{"compound": "Ag4CuGaAs", "space_group": "P4/mmm", "method": "DFT-PBEsol", "energy of formation [eV per atom]": 0.09}
{"compound": "Ba2LuSbO6", "space_group": "Fm-3m", "method": "DFT-r2SCAN", "remark": "without LO-TO splitting", "top optical phonon [cm⁻¹]": 757}
{"compound": "KBe4As3", "space_group": "P4/mmm", "method": "GAM", "energy of formation [eV per atom]": 0.25}
{"compound": "Ca6S5Se", "space_group": "C2/m", "system": "under uniaxial strain of -2% in the [100] direction", "method": "vdW-DF3-opt2", "energy relative to the unstrained cell [meV/atom]": 2.696, "uniaxial stress, positive in tension [GPa]": -1.846}